DFT results

PbZrO3 in Pbam, Sc on Zr's site; DFT (r2SCAN) (remark: this charge state isn't settled); distance from the Sc atom to its nearest neighbour, O (charge +1): 2.07 Å; displacement of the Sc atom from the lattice site (charge +1): 0.07 Å
C in Fd-3m, Be on C's site next to a vacancy of C, charge -2, spin 1, about C3v symmetry, nucleus: C with 4 C at 1.54 to 1.56 Å, 2.47 Å from the atom with the most spin, mean of 3 alike; r2SCAN on HSE06 geometries (remark: in a test radical the isotropic part was over 25% off the all-electron value); isotropic ¹³C hyperfine coupling a: 13.2 MHz; axial ¹³C hyperfine coupling b (A∥ = a + 2b): 1.76 MHz